formula & case & theory & remark & result \\
\hline
amorphous Ga-Zn-O with Ga:Zn = 1:5 & nearest metal to an H on metal at an O vacancy holding one H (charge +1) & LAK on r2SCAN geometries & such values missed their lab check; a learned potential made the glass; some sites include a lasting rearrangement of the glass & mean absolute ⁶⁷Zn quadrupolar coupling constant C_Q over 12 sites where that atom is Zn 19.1 MHz; smallest absolute ⁶⁷Zn NQCC (C_Q) of 12 sites with Zn in that position 3.9 MHz; ⁶⁷Zn C_Q magnitude (max of 12 Zn sites) 32.7 MHz; standard deviation (1σ) of the magnitude of the ⁶⁷Zn quadrupolar coupling constant C_Q over 12 Zn sites 7.5 MHz; mean absolute ⁷¹Ga quadrupolar coupling constant C_Q over 10 sites where that atom is Ga 12.9 MHz; ⁷¹Ga QCC magnitude (C_Q), min. of 10 sites where the metal is Ga 7.1 MHz \\
a-InGaZnO$_{4}$ obtained at a quenching rate of 270 K ps⁻¹ & nearest metal to an H on metal at an O vacancy holding one H (charge -1; with two electrons trapped on metals) & HSE06 on r2SCAN geometries & such values missed their lab check; a learned potential made the glass; most sites may ionize in a larger cell; most sites include a lasting rearrangement of the glass; most sites are probably less stable than at charge +1 & mean absolute ⁶⁷Zn quadrupolar coupling constant C_Q over 9 sites where that atom is Zn 28.7 MHz; smallest absolute ⁶⁷Zn NQCC (C_Q) of 9 sites with Zn in that position 17.4 MHz; ⁶⁷Zn C_Q magnitude (max of 9 Zn sites) 54.3 MHz; standard deviation (1σ) of the magnitude of the ⁶⁷Zn quadrupolar coupling constant C_Q over 9 Zn sites 13.1 MHz \\
amorphous In-Zn oxide (In:Zn = 1:2) & metal with a share of the trapped electrons at interstitial H (charge -1; with two electrons trapped on metals) & r2SCAN meta-GGA & such values missed their lab check; a learned potential made the glass; most sites may ionize in a larger cell; most sites include a lasting rearrangement of the glass; most sites are probably less stable than at charge +1 & mean absolute ⁶⁷Zn quadrupolar coupling constant C_Q over 16 sites where that atom is Zn 19.5 MHz; smallest absolute ⁶⁷Zn NQCC (C_Q) of 16 sites with Zn in that position 11.6 MHz; ⁶⁷Zn C_Q magnitude (max of 16 Zn sites) 41.1 MHz; standard deviation (1σ) of the magnitude of the ⁶⁷Zn quadrupolar coupling constant C_Q over 16 Zn sites 7.0 MHz \\
amorphous 2:1:2 indium-gallium-zinc oxide & metal with a share of the trapped electrons at interstitial H (charge -1; with two electrons trapped on metals) & LAK on r2SCAN geometries & such values missed their lab check; a learned potential made the glass; most sites may ionize in a larger cell; most sites include a lasting rearrangement of the glass; most sites are probably less stable than at charge +1 & mean absolute ⁶⁷Zn quadrupolar coupling constant C_Q over 13 sites where that atom is Zn 21.5 MHz; smallest absolute ⁶⁷Zn NQCC (C_Q) of 13 sites with Zn in that position 12.3 MHz; ⁶⁷Zn C_Q magnitude (max of 13 Zn sites) 32.4 MHz; standard deviation (1σ) of the magnitude of the ⁶⁷Zn quadrupolar coupling constant C_Q over 13 Zn sites 6.1 MHz \\
amorphous 1:4:1 indium-gallium-zinc oxide & metal atom (of those within 4 Å) whose 1s level changes most at interstitial H (charge +1) & r2SCAN meta-GGA & such values missed their lab check; a learned potential made the glass; some sites include a lasting rearrangement of the glass & mean absolute ⁶⁷Zn quadrupolar coupling constant C_Q over 5 sites where that atom is Zn 24.7 MHz; smallest absolute ⁶⁷Zn NQCC (C_Q) of 5 sites with Zn in that position 9.9 MHz; ⁶⁷Zn C_Q magnitude (max of 5 Zn sites) 43.9 MHz; standard deviation (1σ) of the magnitude of the ⁶⁷Zn quadrupolar coupling constant C_Q over 5 Zn sites 14.3 MHz; mean absolute ⁷¹Ga quadrupolar coupling constant C_Q over 24 sites where that atom is Ga 19.3 MHz; ⁷¹Ga QCC magnitude (C_Q), min. of 24 sites where the metal is Ga 10.4 MHz \\
amorphous In-Ga-Zn oxide (In:Ga:Zn = 2:1:3) & nearest metal to an H on metal at an O vacancy holding one H (charge +1) & r2SCAN meta-GGA & such values missed their lab check; a learned potential made the glass; some sites include a lasting rearrangement of the glass & mean absolute ⁶⁷Zn quadrupolar coupling constant C_Q over 10 sites where that atom is Zn 19.4 MHz; smallest absolute ⁶⁷Zn NQCC (C_Q) of 10 sites with Zn in that position 9.1 MHz; ⁶⁷Zn C_Q magnitude (max of 10 Zn sites) 29.3 MHz; standard deviation (1σ) of the magnitude of the ⁶⁷Zn quadrupolar coupling constant C_Q over 10 Zn sites 7.0 MHz \\
amorphous 1:1:2 indium-gallium-zinc oxide & metal with a share of the trapped electrons at an O vacancy holding one H (charge -1; with two electrons trapped on metals) & LAK on r2SCAN geometries & such values missed their lab check; a learned potential made the glass; most sites may ionize in a larger cell; some sites include a lasting rearrangement of the glass; most sites are probably less stable than at charge +1 & mean absolute ⁶⁷Zn quadrupolar coupling constant C_Q over 14 sites where that atom is Zn 23.5 MHz; smallest absolute ⁶⁷Zn NQCC (C_Q) of 14 sites with Zn in that position 12.4 MHz; ⁶⁷Zn C_Q magnitude (max of 14 Zn sites) 43.3 MHz; standard deviation (1σ) of the magnitude of the ⁶⁷Zn quadrupolar coupling constant C_Q over 14 Zn sites 9.1 MHz \\
amorphous In-Zn-O with In:Zn = 1:5 & metal atom (of those within 4 Å) whose 1s level changes most at an O vacancy (charge +2) & HSE06 on r2SCAN geometries & such values missed their lab check; a learned potential made the glass; some sites aren't minima in HSE06; some sites include a lasting rearrangement of the glass & mean absolute ⁶⁷Zn quadrupolar coupling constant C_Q over 24 sites where that atom is Zn 44.7 MHz; smallest absolute ⁶⁷Zn NQCC (C_Q) of 24 sites with Zn in that position 12.3 MHz; ⁶⁷Zn C_Q magnitude (max of 24 Zn sites) 59.4 MHz; standard deviation (1σ) of the magnitude of the ⁶⁷Zn quadrupolar coupling constant C_Q over 24 Zn sites 14.5 MHz; mean absolute value of C_Q(Zn-67) over the 16 sites bonded to 3 O 53.4 MHz; mean absolute value of C_Q(Zn-67) over the 8 sites bonded to 4 O 27.3 MHz \\
amorphous 3:1:1 indium-gallium-zinc oxide & metal atom (of those within 4 Å) whose 1s level changes most at an O vacancy (charge +2) & LAK on r2SCAN geometries & such values missed their lab check; a learned potential made the glass; some sites include a lasting rearrangement of the glass & mean absolute ⁶⁷Zn quadrupolar coupling constant C_Q over 8 sites where that atom is Zn 42.1 MHz; smallest absolute ⁶⁷Zn NQCC (C_Q) of 8 sites with Zn in that position 22.3 MHz; ⁶⁷Zn C_Q magnitude (max of 8 Zn sites) 52.6 MHz; standard deviation (1σ) of the magnitude of the ⁶⁷Zn quadrupolar coupling constant C_Q over 8 Zn sites 10.7 MHz; mean absolute value of C_Q(Zn-67) over the 3 sites bonded to 3 O 48.5 MHz; mean absolute value of C_Q(Zn-67) over the 5 sites bonded to 4 O 38.3 MHz \\